When an In atom (bonded to 6 O; 3.33 Å from the defect) at interstitial H (charge -1; as H on metal; nearest metals In at 1.8 Å, In at 1.9 Å, In at 2.9 Å, In at 3.2 Å and In at 3.3 Å) in amorphous indium-gallium oxide (3:1 In:Ga) is calculated with r²SCAN (remark: not checked against measurements; a learned potential made the glass; usually not the lowest form at this charge; without the cell's charged background, about 0.2 eV higher per unit of positive charge; with the core hole its sign may differ), the In 1s XPS binding energy shift (initial-state approximation) referenced to the mean of all In sites in the defect-free film is -0.39 eV and the change in the atom's initial-state In 1s binding energy on introducing the defect is 0.02 eV. When an In atom (bonded to 6 O; 3.71 Å from the defect) at interstitial H (charge -1; as H on metal; nearest metals In at 1.8 Å, Ga at 1.9 Å, Ga at 2.3 Å, In at 2.6 Å and Ga at 3.7 Å) in amorphous indium gallium zinc oxide with an atomic ratio of In:Ga:Zn = 3:2:1 is calculated with r²SCAN (remark: not checked against measurements; a learned potential made the glass; usually not the lowest form at this charge; includes a lasting rearrangement of the glass; without the cell's charged background, about 0.2 eV higher per unit of positive charge; with the core hole its sign may differ), the In 1s XPS binding energy shift (initial-state approximation) referenced to the mean of all In sites in the defect-free film is 0.18 eV and the change in the atom's initial-state In 1s binding energy on introducing the defect is -0.04 eV. When an In atom (bonded to 5 O; 3.29 Å from the defect) at an O vacancy holding two H (charge 0; as two H on metals; the missing O was bonded to 2 In, 1 Ga and 1 Zn; nearest metals Zn at 2.1 Å, In at 2.2 Å, Ga at 2.3 Å, In at 2.4 Å and In at 3.3 Å) in amorphous In-Ga-Zn oxide (In:Ga:Zn = 1:2:1) is calculated with r²SCAN (remark: not checked against measurements; a learned potential made the glass; with the core hole its sign may differ), the In 1s XPS binding energy shift (initial-state approximation) referenced to the mean of all In sites in the defect-free film is 0.20 eV and the change in the atom's initial-state In 1s binding energy on introducing the defect is 0.06 eV. We ran r²SCAN on an In atom (bonded to 5 O; 3.60 Å from the defect) at interstitial H (charge -1; as H on metal; nearest metals Ga at 1.6 Å, In at 2.1 Å, In at 2.6 Å, In at 3.2 Å and In at 3.5 Å) in amorphous indium-gallium oxide (2:1 In:Ga) (remark: not checked against measurements; a learned potential made the glass; usually not the lowest form at this charge; without the cell's charged background, about 0.2 eV higher per unit of positive charge; with the core hole its sign may differ) and found that its In 1s XPS binding energy shift (initial-state approximation) referenced to the mean of all In sites in the defect-free film is 0.09 eV and its change in the atom's initial-state In 1s binding energy on introducing the defect is -0.07 eV.